{"formula": "Si4VW", "sg": "#123", "xc": "r²SCAN+rVV10", "near-Fermi-level density of states (DOS, window half-width ≈ 0.2 eV) [states/eV per atom]": 0.284}
{"formula": "Co3Fe4Pt", "sg": "#123", "case": "biaxial ε_∥ = +2%, (100) plane", "xc": "PBE", "near-Fermi-level density of states (DOS, window half-width ≈ 0.2 eV) [states/eV per atom]": 0.993, "electron spin polarization in an energy window around E_F [%]": -69.32, "maximum spin magnetic moment on a single atom [μ_B]": 2.838, "strain energy E_s [meV atom⁻¹]": 4.056, "direction-averaged in-plane stress σ_ip (positive for tension) [GPa]": 2.903}
{"formula": "Sr2RuNbO6", "sg": "P4/mmm", "case": "at 3 GPa", "xc": "r2SCAN", "remark": "doubtful", "near-Fermi-level density of states (DOS, window half-width ≈ 0.2 eV) [states/eV per atom]": 0.144, "electron spin polarization in an energy window around E_F [%]": -87.96, "maximum spin magnetic moment on a single atom [μ_B]": 0.608}
{"formula": "MoW", "sg": "#67", "case": "(001) in-plane biaxial strain of +1.6%, no out-of-plane cell relaxation", "xc": "PBEsol", "near-Fermi-level density of states (DOS, window half-width ≈ 0.2 eV) [states/eV per atom]": 0.554, "strain energy E_s [meV atom⁻¹]": 16.48, "direction-averaged in-plane stress σ_ip (positive for tension) [GPa]": 10.14}
{"formula": "AlInPt", "sg": "#216", "case": "(001) in-plane biaxial strain of +3.6%, no out-of-plane cell relaxation", "xc": "r2SCAN", "near-Fermi-level density of states (DOS, window half-width ≈ 0.2 eV) [states/eV per atom]": 0.388, "average Fermi velocity [10⁵ m/s]": 10.85, "strain energy E_s [meV atom⁻¹]": 38.38, "direction-averaged in-plane stress σ_ip (positive for tension) [GPa]": 8.074}
{"formula": "Al2Mo", "sg": "#225", "case": "keeping the Al2Cu lattice", "xc": "PBE", "near-Fermi-level density of states (DOS, window half-width ≈ 0.2 eV) [states/eV per atom]": 1.086, "average Fermi velocity [10⁵ m/s]": 3.708, "electron spin polarization in an energy window around E_F [%]": -8.31}
{"formula": "B2CGeHg", "sg": "#31", "xc": "PBEsol", "near-Fermi-level density of states (DOS, window half-width ≈ 0.2 eV) [states/eV per atom]": 0.196}
{"formula": "TaWS2Se2", "sg": "P3m1", "case": "-1.6% biaxial strain in the (0001) plane", "xc": "PBE+D3(BJ)", "near-Fermi-level density of states (DOS, window half-width ≈ 0.2 eV) [states/eV per atom]": 0.434, "strain energy E_s [meV atom⁻¹]": 8.207, "direction-averaged in-plane stress σ_ip (positive for tension) [GPa]": -4.221}
{"formula": "N4TiV2Zr", "sg": "#10", "case": "biaxial ε_∥ = +2.4%, (001) plane", "xc": "LDA", "remark": "doubtful", "near-Fermi-level density of states (DOS, window half-width ≈ 0.2 eV) [states/eV per atom]": 0.533, "strain energy E_s [meV atom⁻¹]": 18.17, "direction-averaged in-plane stress σ_ip (positive for tension) [GPa]": 12.44}
{"formula": "GeNiPdSi", "sg": "#25", "xc": "PBE", "near-Fermi-level density of states (DOS, window half-width ≈ 0.2 eV) [states/eV per atom]": 0.314, "average Fermi velocity [10⁵ m/s]": 6.106}
{"formula": "CdPbAs2", "sg": "P-4m2", "xc": "LDA", "remark": "doubtful", "near-Fermi-level density of states (DOS, window half-width ≈ 0.2 eV) [states/eV per atom]": 0.191}
{"formula": "CNb2O", "sg": "#187", "case": "strained +4.5% in shear between [11-20] and [1-100]", "xc": "PBEsol", "near-Fermi-level density of states (DOS, window half-width ≈ 0.2 eV) [states/eV per atom]": 0.109}
{"formula": "CGe3", "sg": "#156", "xc": "r2SCAN", "near-Fermi-level density of states (DOS, window half-width ≈ 0.2 eV) [states/eV per atom]": 0.144, "average Fermi velocity [10⁵ m/s]": 4.027}
{"formula": "Al2Ni", "sg": "#164", "case": "(0001) in-plane biaxial strain of +1.5%, no out-of-plane cell relaxation", "xc": "PBEsol", "near-Fermi-level density of states (DOS, window half-width ≈ 0.2 eV) [states/eV per atom]": 0.433, "strain energy E_s [meV atom⁻¹]": 4.982, "direction-averaged in-plane stress σ_ip (positive for tension) [GPa]": 3.819}
{"formula": "CrHfO6Sr2", "sg": "#225", "xc": "PBEsol", "near-Fermi-level density of states (DOS, window half-width ≈ 0.2 eV) [states/eV per atom]": 0.387, "electron spin polarization in an energy window around E_F [%]": 100, "maximum spin magnetic moment on a single atom [μ_B]": 1.870}
{"formula": "ReS4Sn", "sg": "#10", "case": "at p = 2 GPa", "xc": "rev-vdW-DF2", "remark": "doubtful: the average over energy may be far from the value at the Fermi level itself, and can even change the other way", "near-Fermi-level density of states (DOS, window half-width ≈ 0.2 eV) [states/eV per atom]": 0.605}